rev-vdW-DF2 predicts that the reaction Al(CH3CH(CH2)CH3)3Cl* + NiCl* → Al(CH3CH(CH2)CH3)2Cl* + Ni(CH3CH(CH2)CH3)Cl* on Al-terminated NiAl(100) (remark: this method missed its lab check) has a ΔE‡ from the separately adsorbed reactants of 0.74 eV. HSE06 predicts that N on O's site next to N on O's site in MgO [Fm-3m] (charge +2, spin 1, about D2h symmetry, nucleus: Mg with 5 O at 2.03 to 2.11 Å and 1 N at 2.34 Å, 2.34 Å from the atom with the most spin, mean of 4 alike) (remark: the isotropic part lacks core polarization) has a smallest-magnitude principal value of the ²⁵Mg hyperfine tensor of -2.06 MHz, an intermediate-magnitude principal value of the ²⁵Mg hyperfine tensor of -2.10 MHz and a principal value of A(²⁵Mg) with the greatest magnitude of -3.72 MHz. HSE06 predicts that a Ge vacancy near the interface of SiO2 on Ge(001) (3.4 Å into the Ge from interface 1, at a site bonded to 4 Ge) (remark: one site in one model; one charge is only metastable; not converged with the cell's size; this method missed its lab check) has a vertical CTL (-3 → -4) referenced to the Ge VBM of 1.21 eV, a reorganisation energy released in charge state -4 after vertical charge transition from -3 of 0.15 eV, a vertical CTL (-4 → -3) referenced to the Ge VBM of 1.00 eV, a reorganisation energy released in charge state -3 after vertical charge transition from -4 of 0.06 eV and a ΔQ = (Σ mi ΔR_i²)^½ between charge states -3 and -4 of 2.4 amu^½ Å. r2SCAN predicts that an added boron atom in amorphous Ta₃₆Si₁₄N₅₀ (in one cell, at the most stable site, with nearby atoms Si 2.05, Si 2.15, Ta 2.29, Ta 2.44, Ta 2.59, Ta 2.63, Ta 2.69, Ta 2.92 Å away) (remark: a learned potential made the glass) has a B Bader charge of -1.58 e, a rough estimate of the partial volume of boron of -2.3 Å^3 and a maximum atomic displacement in the host (occurring for Si) of 0.81 Å. DD-r2SCAN + one-dimensional multiphonon theory with HSE06 coupling gives an interstitial carbon atom (Cᵢ) in baddeleyite (ZrO₂) (net spin 1 μB at charge +3 and 0 μB at charge +2, in a metastable form at charge +2) (remark: one charge is never the lowest (negative U); other routes probably dominate; such values missed their lab check badly, and real capture can be far faster) an electron-capture cross section of the +3 charge state at 300 K, direct multiphonon process of 4.1e-16 cm². HISS gives Co on B's site in BN [F-43m] (net spin 1 μB at charge +1 and 2 μB at charge 0) (remark: such values missed their lab check) a 0 K emission peak width (FWHM) for capture of a CBM electron by the +1 charge state of 0.57 eV. RPBE gives MoSi₂ [P6₂22] (C40 structure, in tension along [10-10], other stresses relaxed) (remark: not checked against measurements; treated as a metal, though r2SCAN gives it a small gap) an engineering strain corresponding to the ideal tensile strength of 13.9 %. r2SCAN predicts that an O vacancy holding one H (charge 0; as H on metal; the missing O was bonded to 1 In and 2 Zn; nearest metals Zn at 1.8 Å, Zn at 1.9 Å, In at 2.7 Å, Zn at 3.2 Å and Zn at 3.7 Å) in non-crystalline In-Zn oxide of metal composition In:Zn = 1:1 (remark: not checked against measurements; a learned potential made the glass; this form is never the stable one in HSE06) has a square root of the second central moment of the full EPR spectrum due to In, Ga and H hyperfine interactions of 4.8 mT, a root-mean-square width of the entire electron spin resonance spectrum arising from indium, gallium and hydrogen hyperfine interactions (neglecting the nucleus that broadens it most) of 2.6 mT and a spin participation ratio (as a fraction of a cell of about 160 atoms) of 0.042. ωB97M-V/SMD//B3LYP-D4 gives the third transition state in the aqueous oxidation of the Ge-Sn bond of GeF3-SnH3 (a cluster model of GeSn) by HO2⁻ (3 further explicit waters, etchant at 1 mol/L, multistep oxidation; at this point: Ge-O breaks) a WBI(Ge–Sn_leaving) of 0.85, a central Ge atomic charge (IAO) of 1.35 e and a net atomic charge of the leaving Sn from IAO population analysis of 0.54 e. PBEsol ΔSCF on HSE06 geometries gives an added F atom (bonded to 1 Zn at 2.02 Å and 1 In at 2.12 Å with an angle of 100°; 6.0 Å into the amorphous InGaZnO4 from the interface) at an O vacancy with added F (charge +1; 6.0 Å into the amorphous InGaZnO4 from the interface) in a stack of amorphous Al₂O₃/amorphous InGaZnO₄ heterostructure (remark: atoms' shifts narrowly missed their lab check; one small model of the interface; includes a wider rearrangement of the stack) a F 1s photoelectron binding energy Eb (from the a-InGaZnO₄ valence-band top, scale anchored to one experimental line) of 683.45 eV. r2SCAN predicts that Ru on the Sc site at the Σ11 (113)[1-10] symmetric tilt grain boundary in L1_2 Al₃Sc (substituting for Sc 1.5 Å from the boundary plane, one solute atom per 1.11 nm²) (remark: not checked against measurements) has a segregation energy relative to a substitutional site in bulk Al₃Sc (negative = favorable segregation) of -1.17 eV. HSE06 gives substitutional Zn on the Ga site near the interface of Al₂O₃ on cation-terminated In₀.₅Ga₀.₅As(001) (3.4 Å into the In0.5Ga0.5As from interface 1, the upper cation-terminated (001) face of In0.5Ga0.5As against Al2O3) (remark: one site in one model; one charge is only metastable; this method missed its lab check) a +1/-1 trap level above the In₀.₅Ga₀.₅As valence band edge of -0.15 eV. r2SCAN predicts that an O atom (neighbours Ga at 1.83 Å (which has 4 O), In at 2.06 Å (5 O), In at 2.26 Å (5 O); 3.36 Å from the defect) at an O vacancy with one H 3.7 Å away (charge -1; as H on metal; the missing O was bonded to 1 In and 2 Ga; the metals nearest to the vacant site are In at 1.5 Å, In at 2.0 Å, In at 2.4 Å, In at 3.3 Å and Ga at 3.3 Å) in non-crystalline In-Ga oxide of metal composition In:Ga = 1:1 (remark: not checked against measurements; a learned potential made the glass; it may ionize in a larger cell; metals trap two of the electrons, and in HSE06 such forms are almost never as stable as charge +1; without the cell's charged background, about 0.2 eV higher per unit of positive charge; with the core hole its sign may differ) has an initial-state contribution to the O 1s binding energy shift from the average over O atoms in the defect-free film of -0.35 eV and a change in the atom's initial-state O 1s binding energy on introducing the defect of -0.45 eV. ωB97M-V//ωB97X-D3(BJ) gives gaseous BCl2(hfac) (name: dichloro(hexafluoroacetylacetonato)borane) a chlorine 3p content of the orbital vacated by vertical electron removal of 82 %, an oxygen 2p content of the orbital vacated by vertical electron removal of 10 %, a carbon 2p content of the orbital vacated by vertical electron removal of 8 % and an rms radius of the hole orbital for vertical ionization of 2.1 Å. DD-PBE0 on HSE06 geometries gives a substitutional nitrogen impurity at the oxygen site next to a substitutional scandium impurity at the hafnium site (N_O–Sc_Hf) in HfO₂ [Pca2₁] (charge +1, spin 1/2, on the O site with 3 Hf at a mean 2.10 Å, about C1 symmetry, nucleus: Sc with 6 O at 1.99 to 2.27 Å and 1 N at 2.08 Å, part of the defect, 2.08 Å from the atom with the most spin) (remark: not checked against measurements; the electron may be partly the host's own) a CQ(⁴⁵Sc) of 24.8 MHz. PBEsol on HSE06 geometries predicts that Au on Si's site next to Ga on Si's site in diamond cubic Si [Fd-3m] (charge -1, spin 1/2, about Cs symmetry, nucleus: Si with 3 Si at 2.32 to 2.36 Å and 1 Au at 2.36 Å, 4.1 Å from the atom with the most spin) has a spin-up minus spin-down electron count in the atom's Voronoi cell of 0.013 electrons. PBE0-D3(BJ) on r2SCAN+rVV10 geometries predicts that the reaction La-O + H2O → La-OH + H-O of one molecule with one La-O bond in non-crystalline La₂Hf₂O₇ (at one 2.42 Å bond picked for a low transition state, with the attacked La bonded to 6 O, and the leaving O to 1 Hf and 2 La at angles of 104° and 131° to the bond) (remark: the same calculation in r2SCAN+rVV10 missed its lab check on reaction energies; a learned potential made the glass; other bonds change too; the search is unsure in glasses with a metal; the attacked bond doesn't fully break; the energy may include a settling of the glass) has an energy of the product minus that of the free molecule plus the empty glass of -1.26 eV. HSE06 gives N-vacancy defect near the interface between Al₂SiO₅ and GaN(0001) (3.5 Å into the GaN from interface 2, the N face, (000-1), of GaN against Al2SiO5, at a site bonded to 4 Ga) (remark: one site in one model; a metastable level; not converged with the cell's size; an unsure charge correction; this method missed its lab check; includes rebonding) a Franck–Condon (vertical) charge transition level, +3 → +2, above the GaN valence band edge of 2.31 eV, a reorganisation energy released in charge state +2 after vertical charge transition from +3 of 0.90 eV, a Franck–Condon (vertical) charge transition level, +2 → +3, above the GaN valence band edge of 0.18 eV, a reorganisation energy released in charge state +3 after vertical charge transition from +2 of 1.23 eV and a ΔQ = (Σ mi ΔR_i²)^½ between charge states +3 and +2 of 6.5 amu^½ Å. r2SCAN with semicore states gives an O atom (bonded to 3 Zn at 1.85 to 1.88 Å) in non-crystalline Ga-Zn oxide of metal composition Ga:Zn = 1:5 (defect-free, quenched sample 3) (remark: such values missed their lab check; a learned potential made the glass) a C_Q(¹⁷O) of 4.82 MHz. r2SCAN+rVV10 predicts that the band of the symmetric Si-O stretch of O bonded to two Si (mixed with the symmetric Si-C stretch of CH3 bonded to Si; motion of the slab's own bonds; one mode per cell) at the reacting site after the step O-H* + SiMe2(NMe2)2 → O-SiMe2(NMe2)* + HNMe2 on hydroxylated (101) face of α-cristobalite SiO₂ with 4.9 OH nm⁻² present as single silanols (1.6 nm² cell) (remark: the product may have lower forms) has a bond length averaged over the stretching bonds of 1.627 Å and a Cartesian IFC between the bonded atoms in the bond direction of 25.5 eV/Å². r2SCAN+rVV10//rev-vdW-DF2 gives the reaction Ru(CH2CHCHCH2)(PhEt)* + O* → Ru(cyclo[C(CHCH3)CHCHCHCHCH])(CH2CHCHCH2)* + OH* on Ru(0001) (PhEt: ethylbenzene) (remark: this method puts whole depositions too far uphill; a bond is so stretched that an adsorbate may be little more than its pieces; an adsorbate's ring lies on the surface, and has nearly left its metal) a ΔrE for separately adsorbed species of -0.51 eV. HSE06 ΔSCF on r2SCAN geometries gives Ca on Ga's site next to interstitial Ga in wurtzite GaN [P63mc] (charge 0, atom: Ca with 4 N at 2.21 to 2.26 Å, part of the defect) (remark: such values missed their lab check, which had only other elements) a Ca 2p core-level shift with respect to Ca_Ga in the -1 charge state of 0.73 eV. optB88-vdW//rev-vdW-DF2 gives adsorbed SiH₃SiHSiH₃ on Si-terminated CoSi₂(111) carrying 5.4 pre-adsorbed Co per nm² (1.12 nm² cell) (remark: the same calculation in rev-vdW-DF2 missed its lab check on clean surfaces; an adsorbed state may be short-lived) an E_f (vs. SiH₄(g), H₂(g)) of -2.96 eV. transition-state theory on ωB97M-V//r2SCAN+rVV10 gives the ligand transfer F* + SnCl4 → Cl* + SnFCl3, which hands Cl to the added Al atom (originally bonded to 5 F) on α-AlF3(01-12) with one added AlF3 unit (1.92 nm² cell) (remark: r2SCAN+rVV10 missed its lab check on barriers; a lower path may exist; the products lie above the transition state) a log10 of the rate of passing over the activation barrier in s⁻¹ per available site, gas reactant at 1 Torr, 350 °C of -3.3, a lg(k/s⁻¹) at 150 °C, reactant already adsorbed of -8.7, a lg(k/s⁻¹) at 250 °C, reactant already adsorbed of -4.4 and a lg(k/s⁻¹) at 350 °C, reactant already adsorbed of -1.6. r2SCAN predicts that Al_Zn-doped cubic ZnS (F-43m) at 6.25% Zn-site occupancy (1.6×10^21 cm^-3) (periodic array of neutral dopants, at the undoped r2SCAN lattice, no spin-orbit coupling) (remark: not checked against measurements; the Fermi level is uncertain; the sampled k-points may miss some valleys) has an electron Fermi energy referenced to the conduction band edge of 1.159 eV. r2SCAN gives a silicon-on-carbon antisite defect next to a vacant carbon site (Si_C–Va_C) in 4H-SiC (4H polytype, charge -1, C1 symmetry) an average Si–Si bond length over 4 bonds to the defect Si of 2.187 Å and a total spin magnetic moment of 1 μ_B. transition-state theory on r2SCAN+rVV10 predicts that the etch step CH2F2(g) → CH2F (on 1 P) + F (on 1 Ga) (CH2F2 breaking its C-F bond) on GaP(110) at zero adsorbate coverage (1.25 nm² cell) (remark: not checked against measurements) has a log10 of the rate of passing over the activation barrier in s⁻¹ per available site, gas reactant at 1 Torr, 25 °C of -6.1, a log10 of the rate of passing over the activation barrier in s⁻¹ per available site, gas reactant at 1 Torr, 250 °C of -2.9, a log10 of the rate of passing over the activation barrier in s⁻¹ per available site, gas reactant at 1 Torr, 600 °C of -0.9, a lg(k/s⁻¹) at 25 °C, reactant already adsorbed of -1.7, a lg(k/s⁻¹) at 250 °C, reactant already adsorbed of 4.0 and a lg(k/s⁻¹) at 600 °C, reactant already adsorbed of 7.2. r2SCAN+rVV10 predicts that the band of the Ge-H stretch of GeH3 bonded to Ir (2 modes per cell) at the reacting site after the step GeH4 → GeH3* + H* on pristine Ir(111) (1.0 nm² cell) (remark: the product may have lower forms) has a bond length averaged over the stretching bonds of 1.537 Å and a Cartesian IFC between the bonded atoms in the bond direction of 14.8 eV/Å². RPBE on rescaled rev-vdW-DF2 geometries gives the Al₃Ti(110) slab with one Ir atom substituted at the Ti site 4.0 Å below its Al-terminated surface (remark: the same calculation in rev-vdW-DF2 missed its lab check on pure metals) an energy to replace one titanium atom with iridium using the elemental solids as reservoirs of -0.31 eV. r2SCAN molecular dynamics predicts that the O recoil in ZnGaInO₄ (layered, Ga/Zn-ordered structure, axes b < a < c, bonded to 1 Ga and 3 In, 182-atom cell at 0 K, kicked about 3° off [-100], 28° from pointing at a bonded neighbour, on a line that passes 1.1 Å from the In atom 2.0 Å ahead) (remark: this method missed its lab check in oxides; may be off, as a trajectory didn't conserve energy well; may depend on the k-points and the cell's size; from the kinematics of one head-on collision with a free atom) has a threshold Xe ion energy for any lasting displacement damage of 55.8 eV and a minimum electron kinetic energy to reach the recoil threshold for any residual lattice damage of 139 keV. ωB97M-V//ωB97X-D3(BJ) predicts that the gas-phase dissociation Hf(NMe2)2(OH)⁺ → Hf(NMe2)(OH) + NMe2⁺ (rearranged) (remark: not checked against measurements) has a ΔE_diss(0 K) of 3.84 eV. ωB97X-D3(BJ) gives the transition state of the gas-phase protolysis MoCp2Cl2 + HCOOH → Mo(HCOO)CpCl2 + CpH (triplet path) a magnitude of the imaginary vibrational frequency of 1414 cm⁻¹, a Σq_Hirshfeld (atoms of reactant 1) of 0.04 e and an integrated spin density on the atoms of reactant 1 of 1.92.